Calculated properties

compound & symmetry & system & theory & remark & result \\
\hline
RhH(PF3)4 adsorbed on Si-terminated MnP-type RhSi(011) (axes b < a < c) precovered with 5.1 I per nm² & - & A = 1.58 nm² & rev-vdW-DF2 & the search may have missed a lower arrangement of the layer & net Bader charge of the adsorbate -0.08 e; work function change upon adsorption, ΔΦ -0.05 eV; wavenumber of the stiffest harmonic adsorbate mode 1960 1/cm \\
a-InGaO (In:Ga = 3:1) & - & O atom (bonded to 3 In at 2.10 to 2.22 Å), undefected host, quenched structure no. 2 & LAK on r2SCAN geometries & such values missed their lab check; a learned potential made the glass & C_Q(¹⁷O) 4.20 MHz \\
clean (111) surface of copper & - & (cyclopentadienyl)tris(dimethylamido)hafnium adsorbed on a full inhibitor layer of 3-hexyne (bound by hexyne → C6H9* + ½ H2; 2.7 per nm²), supercell area of 1.48 nm² & transition-state theory on optB88-vdW//r2SCAN+rVV10 & not checked against measurements; the inhibitors move aside, over an unknown barrier; with estimated vibrations & Arrhenius activation energy Ea,des for desorption of the intact molecule, T = 250 °C 0.96 eV; log10 k_des (k_des in s⁻¹) for desorption of the intact molecule at 150 °C 7.6; log10 k_des (k_des in s⁻¹) for desorption of the intact molecule at 250 °C 9.8; log10 k_des (k_des in s⁻¹) for desorption of the intact molecule at 350 °C 11.3 \\
a-InGaZnO₄ obtained at a quenching rate of 270 K ps⁻¹ & - & 96 O atoms, undefected host, quenched structure no. 2 & LAK on r2SCAN geometries & such values missed their lab check; a learned potential made the glass & ¹⁷O C_Q magnitude averaged over all sites 3.76 MHz; magnitude of the ¹⁷O quadrupole coupling constant C_Q averaged over the 57 atoms with 3 metal nearest neighbors 4.41 MHz; magnitude of the ¹⁷O quadrupole coupling constant C_Q averaged over the 39 atoms with 4 metal nearest neighbors 2.81 MHz \\
gaseous ReF & - & name: rhenium monofluoride & ωB97M-V//ωB97X-D3(BJ) & - & Re 6s component of the MO hosting the attached electron after geometry relaxation of the anion 83 %; Re 5d component of the MO hosting the attached electron after geometry relaxation of the anion 12 %; proportion of the added electron's orbital lying outside the occupied shells of the free atoms at the optimized anion geometry 5 %; RMS radius of the excess-electron orbital in the relaxed anion 2.1 angstrom \\
reaction Al(N(CH3)2)3I* → Al(N(CH3)2)2I* + N(CH3)2* on Al-terminated θ-CuAl2(001) & - & - & harmonic transition-state theory on optB88-vdW//rev-vdW-DF2 & the same calculation in rev-vdW-DF2 missed its lab check on barriers; DFT didn't follow the whole path & base-10 logarithm of the forward reaction rate constant in s⁻¹ at 200 °C 6.1; base-10 logarithm of the forward reaction rate constant in s⁻¹ at 300 °C 7.3; base-10 logarithm of the forward reaction rate constant in s⁻¹ at 400 °C 8.1; log10(k_rev/s⁻¹) at 300 °C, per site at unit coverages 5.1 \\
amorphous SiO₂ surface with an OH density of 4.1 nm⁻² & - & reaction [C5H13O2Si]* + Mo(PhEt)2 → [C5H13O2Si]Mo(PhEt)* + PhEt (Mo(PhEt)2 = bis(ethylbenzene)molybdenum) at a full inhibitor layer of trimethoxy(propyl)silane (bound by Si(nPr)(OMe)3 + H* → SiC5H13O2* + CH4O; 2.8 per nm²), less one molecule per cell,, supercell area of 1.45 nm² & rev-vdW-DF2//r2SCAN+rVV10 & not checked against measurements; from a constrained structure, not a true saddle; one patch of a glass that a learned potential made; the constraint may raise the top; the slab has a lower form & ΔETS (vs. separated reactants) 2.01 eV; activation barrier from the adsorbed state 2.83 eV \\
O vacancy with added H near the interface of amorphous Al2O3 on β-Ga2O3(-201) & - & 1.1 Å from interface 1 on the amorphous Al₂O₃ side & DFT-r2SCAN & one site in one model; a lower structure may be missing; the passivant doesn't stay bonded at the defect; a nearby site is lower; a lower state of another sort isn't counted; not checked against measurements & binding energy (positive if bound) relative to interstitial H 5.3 Å into the amorphous Al2O3 (Fermi level at the VBM of β-Ga2O3) -1.27 eV; binding energy (positive if bound) relative to interstitial H 5.3 Å into the amorphous Al2O3 (Fermi level at mid-gap of β-Ga2O3) -1.27 eV \\
reactant-side complex on the gas-phase pathway from Al(CH₃)₃ + Si(OH)(OSiH₃)₃ to Al(OSi(OSiH₃)₃)(CH₃)₂ + CH₄ & - & singlet; second reactant: a molecular model of a lone silanol; surface modeled: silica & ωB97X-D3(BJ) & - & entropy difference ΔS vs. free reactants (298 K, 1 bar) -196.6 J/(mol K); Hirshfeld charge of the first reactant fragment -0.24 e \\
free-standing single layer of 1T-ZrS₂ with one adsorbed potassium atom & - & - & dielectric-dependent range-separated hybrid r2SCAN & - & favoured charge state q for EF in the middle of the gap 1 e; q_max (stable charge states) 1 e; lowest accessible stable charge state q 0.00 e \\
non-crystalline In–Ga–Zn oxide with [In]:[Ga]:[Zn] = 2:1:1 & - & O atom (of a hydroxyl; neighbours Zn at 2.06 Å (which has 4 O), In at 2.23 Å (5 O), In at 2.42 Å (6 O); H at 0.978 Å; 0.98 Å from the defect) at interstitial H (charge +1; as a hydroxyl; nearest metals Zn at 2.5 Å, In at 2.7 Å, In at 2.8 Å, In at 3.2 Å and In at 3.2 Å) & DFT-r2SCAN & such values missed their lab check; a learned potential made the glass & C_Q(¹⁷O) -5.68 MHz; electric-field-gradient (EFG) asymmetry η 0.16 \\
hydroxylated monoclinic HfO₂(001) surface with a bridging OH density of 7.6 nm⁻² & - & reaction O-H* + Sn(NMe2)4 → O-Sn(NMe2)3* + HNMe2 (first ligand exchange), surface supercell of 1.06 nm² & r2SCAN+rVV10 & - & d_Sn-O (new bond, final state) 2.02 angstrom \\
Cl substituting for Ti at the coincidence interface of C54 TiSi2(001) with Si-terminated 3C-SiC(111) & - & most stable site, one solute atom per 0.59 nm², matched at 3:7 surface cells, rotated by 10.7°, SiC strained by 1.6% and 1%, with a the shortest axis and c the longest & DFT-r2SCAN & an idealized interface, with no sites tried inside the SiC; the two sides sheared, so it depends on the coverage & shortest Cl-Si distance from the solute 2.08 angstrom; Bader charge of solute Cl -0.86 e; Hirshfeld magnetic moment of the Cl solute 0.00 μB; atomic volume of the Cl solute (Voronoi) 18.3 Å³ \\
H-transfer step from adsorbed CCH₂CHCCCH₂CHC to the Ir(111) surface, CCH₂CHCCCH₂CHC* → CCHCH₂CCCHCHC* + H* & - & - & rev-vdW-DF2 & - & breaking C-H bond distance at the TS 1.44 angstrom; magnitude of the TS imaginary frequency with the slab atoms held fixed 1139 1/cm; net Bader charge of the adsorbate at the transition state -0.80 e; ZPE correction to Ea,fwd -0.16 eV \\
4H-SiC & P63mc & Ti on Si's site, 4H polytype, charge -1, spin 1/2, on the quasi-cubic site of Si, about C1 symmetry, nucleus: Si with 4 C at 1.83 to 1.90 Å, 3.08 Å from the atom with the most spin, mean of 2 alike & PBEsol on HSE06 geometries & not fully relaxed; sensitive to the k-mesh & N↑ − N↓ in the atom's Voronoi cell 0.010 electrons \\
gaseous POCl3 & - & name: phosphoryl chloride & binary-encounter-Bethe (BEB) theory on Hartree-Fock orbitals with an ωB97M-V threshold & not checked against measurements & rate coefficient for ionization by electron impact (Maxwell–Boltzmann distribution, k_BT_e = 2 eV) 1.2e-16 m³/s; rate coefficient for ionization by electron impact (Maxwell–Boltzmann distribution, k_BT_e = 3 eV) 1.4e-15 m³/s; rate coefficient for ionization by electron impact (Maxwell–Boltzmann distribution, k_BT_e = 5 eV) 1.2e-14 m³/s; rate coefficient for ionization by electron impact (Maxwell–Boltzmann distribution, k_BT_e = 10 eV) 7.2e-14 m³/s \\
a-GaZnO (Ga:Zn = 5:1) & - & Ga atom (bonded to 4 O; 3.26 Å from the defect) at interstitial H (charge -1; as a hydroxyl; nearest metals Ga at 2.6 Å, Zn at 2.7 Å, Ga at 3.1 Å, Ga at 3.2 Å and Ga at 3.3 Å) & DFT-r2SCAN & not checked against measurements; a learned potential made the glass; metals trap two of the electrons, and in HSE06 such forms are almost never as stable as charge +1; includes a lasting rearrangement of the glass; without the cell's charged background, about 0.2 eV higher per unit of positive charge; with the core hole its sign may differ & Ga 1s binding energy shift in the initial-state approximation, relative to the Ga mean in the pristine film -0.11 eV; initial-state ΔBE(Ga 1s) vs. the same atom without the defect -0.10 eV \\
BaPd & Cmcm & crystal structure from r2SCAN, cell edges a, c, b in order of increasing length & DFT-r2SCAN & - & vF (Fermi-surface average) 5.06 ×10⁵ m/s \\
a-Si₃N₄ with 4.3 NH₂/nm² and 4.3 NH/nm² & - & reaction Hhfac → C5HO2F6* + H* (Hhfac = hexafluoroacetylacetone (enol)), supercell area of 1.16 nm² & r2SCAN+rVV10 & its edge-sharing tetrahedra may be unusually reactive; one patch of a glass that a learned potential made; the slab has a lower form & r(H–N) for the bond formed, product structure 1.04 angstrom \\
rutile-type TiO₂ & - & (111) film at 50% of the full misfit strain on MoO₂, space group C2/c, ideal rutile axes with a ≤ b, single domain, T = 0 K, constant strain & DFT (LDA) & the same calculation in r2SCAN+rVV10 missed its lab check; undoped rutile TiO2 comes out much too soft & cross-plane relative permittivity εr from the D–E chord between ±1 MV/cm 167; through-thickness polarization induced by a 1 MV/cm field 14.70 μC cm⁻²; stored energy density U (E = 1 MV/cm, out of plane) 7.11 J/cm³ \\
one Cr atom on free-standing pristine monolayer 1H-TaS2 & - & where it lands & rev-vdW-DF2 & the same calculation in r2SCAN+rVV10 missed its lab check & vertical distance from the sheet midplane 2.16 angstrom \\
clean Si(111)-2×2 with adatoms & - & band of the Si-Cl stretch of Cl bonded to Si (2 modes per cell) at the reacting site after the step SiH2Cl2(g) → SiH2Cl* + Cl* (at an adatom and the nearest rest atom (bare Si and bare Si)), 1.5 nm² cell & r2SCAN+rVV10 & the product may have lower forms & harmonic band position averaged over modes with intensities as weights 535 1/cm; harmonic frequency with H replaced by D 528 1/cm \\
non-crystalline In–Ga–Zn oxide with [In]:[Ga]:[Zn] = 1:3:6 & - & O atom (bonded to 1 In and 2 Ga; 3.95 Å from the defect) at interstitial H (charge +1; as a hydroxyl; nearest metals Ga at 2.4 Å, Zn at 2.4 Å, Ga at 2.6 Å, In at 2.9 Å and Ga at 3.1 Å) & DFT-r2SCAN & not checked against measurements; a learned potential made the glass; without the cell's charged background, about 0.2 eV higher per unit of positive charge; with the core hole its sign may differ & O 1s binding energy shift in the initial-state approximation, relative to the O mean in the pristine film -0.01 eV; initial-state ΔBE(O 1s) vs. the same atom without the defect 0.00 eV \\
Pt2/Co(0001) & - & lowest-energy isomer identified, without surface reaction & RPBE & the same calculation in r2SCAN+rVV10 missed its lab check & Eb/n relative to isolated adatoms (positive = attractive) 0.11 eV; energy required to detach a single atom from the cluster onto the bare surface as an isolated adatom 0.21 eV; energy per atom relative to the bulk metal 0.33 eV; Eb = (E_slab + n E_atom − E_cluster/slab)/n 4.50 eV \\